First-principles data

r2SCAN molecular dynamics predicts that the recoil ejection of N from the surface of bare cubic TaN(100) (one trajectory, outermost N atom with 5 N-Ta bonds to the surface given 10.02 eV at 25° from the outward surface normal, random unshadowed azimuth, cell area 0.77 nm², T = 0 K) has an out-of-plane kinetic energy of the nitrogen atom at 5.43 fs of 7.58 eV, an out-of-plane kinetic energy of the nitrogen atom at 10.38 fs of 6.18 eV, an out-of-plane kinetic energy of the nitrogen atom at 15.91 fs of 4.11 eV, an out-of-plane kinetic energy of the nitrogen atom at 23.6 fs of 2.17 eV, an out-of-plane kinetic energy of the nitrogen atom at 35.5 fs of 0.97 eV and an out-of-plane kinetic energy of the nitrogen atom at 50.67 fs of 0.47 eV.